Crystal  Space group  Theory  Elastic tensor component C33 [GPa]  Elastic tensor component C44 [GPa]  Voigt-Reuss-Hill Poisson ratio ν_VRH  v_L (polycrystal) [km/s]  Isotropic aggregate V_S [km/s]  Debye temperature from elastic constants [K]
BiCaBaBr  R3̄m  DFT (PBEsol)  37.91  18.04  0.306  3.012  1.593  157.4